DFT results

r2SCAN run on Sr₇Bi₂F₁₀ in I4/mmm, #139 finished: theoretical energy gap = 0.00 eV
r2SCAN run on InPb4Bi in Amm2 finished: theoretical energy gap = 0.00 eV
r2SCAN run on Li₂TiO₂ in P6₃/mmc, #194 finished: theoretical energy gap = 1.13 eV
HSE06 run on TlCu2TaTe4 in C2 finished: theoretical energy gap = 1.54 eV
r²SCAN+rVV10 run on K₂BeSe₂ in Ibam, #72 finished: theoretical energy gap = 3.31 eV
an optimally tuned hybrid with spin-orbit coupling run on bixbyite Y₂O₃ finished: theoretical energy gap = 6.54 eV [measured: band gap = 5.6 eV (approximate)]
HSE06 run on K2NiF4-type Ba₂ZrO₄ finished: theoretical energy gap = 4.61 eV
HSE06 run on TiNbVO₆ in C2/m, #12 finished: theoretical energy gap = 2.60 eV